Simulation summary

Calculations on the HfSi2/SiGe(001) interface with r2SCAN with HSE06 band edges yield an n-type Schottky barrier height of 0.73 eV and a p-type Schottky barrier height of 0.30 eV.

Calculations on the ZrOs2/diamond(001) interface with r2SCAN with HSE06 band edges (remark: this method failed its lab check) yield an n-type Schottky barrier height of 3.72 eV and a p-type Schottky barrier height of 1.58 eV.

Calculations on I-4 Ni3P(110) on P63/m Ba4Ta2O9(0001) with r2SCAN+rVV10 with HSE06 band edges (remark: this method failed a lab check: a barrier's change between two metals on one substrate) yield an n-type Schottky barrier height of 4.76 eV and a p-type Schottky barrier height of 0.84 eV.

Calculations on the Ta/AlSb(110) interface with r2SCAN with HSE06 band edges (remark: this method failed a lab check: a barrier's change between two contacts on one III–V crystal; this method failed a lab check: a barrier's change between two nitrides or other such compounds on Si or Ge) yield an n-type Schottky barrier height of 0.87 eV and a p-type Schottky barrier height of 0.70 eV.